non-crystalline Ga-Zn oxide of metal composition Ga:Zn = 1:5, O atom (neighbours Zn at 1.93 Å (which has 4 O), Zn at 2.01 Å (5 O), Zn at 2.04 Å (4 O), Zn at 2.08 Å (4 O)), defect-free, quenched sample 4, 1 eV broadening, energy scale calibrated to ZnO's measured peak | LAK with a full core hole on r2SCAN geometries (remark: not checked against measurements; a learned potential made the glass) | peak cross-section of the O K-edge absorption (1st of 2 peaks) 0.93 Mb | peak cross-section of the O K-edge absorption (2nd of 2 peaks) 0.65 Mb
non-crystalline Ga-Zn oxide of metal composition Ga:Zn = 5:1, O atom (neighbours Ga at 1.79 Å (which has 4 O), Ga at 1.93 Å (5 O), Zn at 2.00 Å (4 O)), defect-free, quenched sample 8, 1 eV broadening, energy scale calibrated to ZnO's measured peak | r2SCAN with half a core hole (remark: not checked against measurements; a learned potential made the glass) | peak cross-section of the O K-edge absorption (1st of 3 peaks) 1.18 Mb | peak cross-section of the O K-edge absorption (2nd of 3 peaks) 1.22 Mb | peak cross-section of the O K-edge absorption (3rd of 3 peaks) 0.65 Mb
amorphous phase of In-Ga-Zn-O with 3:2:1 cation stoichiometry, O atom (neighbours Ga at 1.93 Å (which has 4 O), In at 2.18 Å (6 O), In at 2.26 Å (4 O), In at 2.27 Å (6 O); 2.56 Å from the defect) at an O vacancy (charge 0; the missing O was bonded to 2 In and 1 Ga; nearest metals In at 1.5 Å, In at 1.8 Å, Ga at 2.2 Å, In at 3.6 Å and Ga at 3.7 Å), 1 eV broadening, energy scale calibrated to ZnO's measured peak | r2SCAN with half a core hole (remark: not checked against measurements; a learned potential made the glass; the structure isn't a minimum in HSE06) | peak cross-section of the O K-edge absorption (1st of 2 peaks) 0.93 Mb | peak cross-section of the O K-edge absorption (2nd of 2 peaks) 1.09 Mb
non-crystalline In-Ga oxide of metal composition In:Ga = 1:1, O atom (neighbours Ga at 1.90 Å (which has 4 O), Ga at 1.94 Å (4 O), Ga at 2.03 Å (6 O), In at 2.38 Å (6 O); 3.9 Å from the defect) at an O vacancy (charge +2; the missing O was bonded to 3 Ga; nearest metals Ga at 2.2 Å, Ga at 2.2 Å, Ga at 2.8 Å, Ga at 2.9 Å and Ga at 3.5 Å), 1 eV broadening, energy scale calibrated to ZnO's measured peak | r2SCAN with half a core hole (remark: not checked against measurements; a learned potential made the glass) | peak cross-section of the O K-edge absorption (1st of 2 peaks) 1.34 Mb | peak cross-section of the O K-edge absorption (2nd of 2 peaks) 1.19 Mb
amorphous In-Zn oxide (In:Zn = 1:3), O atom (neighbours Zn at 1.92 Å (which has 4 O), Zn at 1.94 Å (4 O), Zn at 1.96 Å (4 O), Zn at 2.25 Å (5 O)), defect-free, quenched sample 5, rearranged to a lower form, 1 eV broadening, energy scale calibrated to ZnO's measured peak | LAK with a full core hole on r2SCAN geometries (remark: not checked against measurements; a learned potential made the glass) | peak cross-section of the O K-edge absorption (1st of 3 peaks) 1.01 Mb | peak cross-section of the O K-edge absorption (2nd of 3 peaks) 0.54 Mb | peak cross-section of the O K-edge absorption (3rd of 3 peaks) 0.44 Mb
amorphous In-Ga-Zn oxide (In:Ga:Zn = 2:2:1), mean spectrum of 64 random O atoms, defect-free, 1 eV broadening, energy scale calibrated to ZnO's measured peak | LAK with a full core hole on r2SCAN geometries (remark: not checked against measurements; a learned potential made the glass) | peak cross-section of the O K-edge absorption (the only peak) 0.92 Mb
non-crystalline In-Ga oxide of metal composition In:Ga = 2:1, mean spectrum of 8 random O atoms, defect-free, quenched sample 1, 1 eV broadening, energy scale calibrated to ZnO's measured peak | r2SCAN with half a core hole (remark: not checked against measurements; a learned potential made the glass) | peak cross-section of the O K-edge absorption (1st of 2 peaks) 1.01 Mb | peak cross-section of the O K-edge absorption (2nd of 2 peaks) 0.42 Mb
non-crystalline In-Zn oxide of metal composition In:Zn = 1:2, O atom (of a hydroxyl; neighbours In at 2.17 Å (which has 5 O), In at 2.33 Å (6 O), In at 2.34 Å (5 O); H at 0.970 Å; 0.97 Å from the defect) at interstitial H (charge +1; as a hydroxyl; nearest metals In at 2.5 Å, In at 2.5 Å, In at 2.6 Å, In at 2.7 Å and In at 3.5 Å), 1 eV broadening, energy scale calibrated to ZnO's measured peak | r2SCAN with half a core hole (remark: not checked against measurements; a learned potential made the glass; includes a lasting rearrangement of the glass) | peak cross-section of the O K-edge absorption (1st of 3 peaks) 1.00 Mb | peak cross-section of the O K-edge absorption (2nd of 3 peaks) 1.05 Mb | peak cross-section of the O K-edge absorption (3rd of 3 peaks) 0.44 Mb